Calculated properties

| compound | space group | theory | result |
|---|---|---|---|
| Ba4TaP4 | P42/nmc | r2SCAN+rVV10 | local magnetic moment on Ba 0.06 Bohr magnetons; local magnetic moment on Ta 0.09 Bohr magnetons |
| Sr3Ce2NpN6 | C2/m | r2SCAN meta-GGA | local magnetic moment on Ce 0.46 Bohr magnetons; local magnetic moment on Np 1.90 Bohr magnetons |
| K2SrPuBr6 | P21/c | r2SCAN+U | local magnetic moment on Pu 5.60 Bohr magnetons |
| KNa2MnCl6 | P1 | r2SCAN+U+rVV10 | local magnetic moment on Mn 3.80 Bohr magnetons |